With r2SCAN, we obtain for intermetallic ScPtAl (space group P6$_{3}$/mmc, No. 194) a bulk modulus B$_{0}$ of 133 GPa.
With r2SCAN, we obtain for intermetallic Sc$_{2}$Ir$_{3}$Ga (space group Cmmm, No. 65) a bulk modulus B$_{0}$ of 198 GPa.
With r2SCAN, we obtain for Sc3Ru2ZnN (space group Fd-3m) a bulk modulus B$_{0}$ of 147 GPa.
With r2SCAN, we obtain for LuSmO$_{2}$I$_{2}$ (space group P4mm, No. 99) a bulk modulus B$_{0}$ of 27 GPa.